* (010) monoclinic tantalum molybdenum nitride TaMoN surface (space group Cm), 4.4 Å slab: optB88-vdW work function Φ 3.91 eV
* (001) copper molybdate-III surface (space group P-1), 11.6 Å slab: DFT (PBEsol) (remark: not the ground state; doubtful: two programs disagree under PBEsol) electronic DOS in a window of about ±0.2 eV centered on the Fermi energy 0.260 states/eV per atom, spin polarization near the Fermi level -31.54 %, largest atomic spin magnetic moment 0.517 Bohr magnetons
* (110) cubic intermetallic TiRuRhIn surface (space group F-43m), 6.6 Å slab: hybrid DFT (HSE06) (remark: doubtful: it includes the strain energy of another functional's geometry) surface energy per unit area 2.18 J/m²
* (110) tetragonal yttrium bismuth telluride Y5Bi4Te surface (space group I4/m), 13.9 Å slab: PET-OMat-S (machine-learned potential) surface energy per unit area 0.73 J/m²
* orthorhombic tantalum aluminum silicide Ta5AlSi2 (space group Fmmm), Sn-on-Al substitution, 1 in every 4 substituted: hybrid DFT (HSE06) ΔE_sub 0.85 eV
* monoclinic intermetallic In6GaSn2 (space group C2/m): BEEF-vdW (remark: doubtful: it includes the strain energy of another functional's geometry) enthalpy of formation 0.06 eV per atom
* Ba2MgS2I2 (space group I4/mmm), (100) surface, 5.0 Å film: hybrid DFT (HSE06) surface energy per unit area 0.32 J/m²
* (100) tetragonal intermetallic TiAg4 surface (space group I4/m), 12.8 Å slab: HSEsol work function Φ 4.35 eV
* monoclinic HfTiVS4Te2 (space group Cm): rev-vdW-DF2 enthalpy of formation -1.09 eV per atom
* orthorhombic Al6PAs5 (space group C222), Sb-on-As substitution (site 1 of 3), 1 in every 10 substituted: PET-OMat-S (machine-learned potential) ΔE_sub 0.90 eV
* cubic Ga4PSb3 (space group P-43m): rMS-RPBEl mean atomic volume 26.8 A^3/atom
* (001) tetragonal intermetallic LaRh4Sn6 surface (space group I-42m), 9.6 Å slab: DFT (r2SCAN) average distance from each atom to its closest neighbor 2.662 Å, separation of the film's two opposite outermost atomic planes 8.995 Å, minimum nearest-neighbour distance 2.562 Å
* niobium tin sulfide NbSn2S6, neutral vacant Sn site in a sheet, 36-atom supercell, referenced to the pure elements: DFT (r2SCAN) E_form 3.30 eV
* rhombohedral francium chromium selenide FrCrSe2 (space group R-3m): r2SCAN+SOC largest atomic spin magnetic moment 3.248 Bohr magnetons, largest orbital moment magnitude on any atom 0.003 Bohr magnetons
* trigonal Nb10Si6C (space group P-31m), neutral Si-on-Nb antisite defect (site 1 of 3), 34-site supercell: DFT (PBEsol) electronic DOS in a window of about ±0.4 eV centered on the Fermi energy 0.459 states/eV per atom
* triclinic GeCr2VSe2S4 (space group P1): DFT (PBEsol) ρ 4.769 g cm⁻³, average distance from each atom to its closest neighbor 2.377 Å, unit cell dimension a 6.139 Å, b lattice parameter 6.156 Å, c-axis lattice parameter 6.435 Å, mean Se–neighbor distance (4 nearest neighbors) 2.501 Å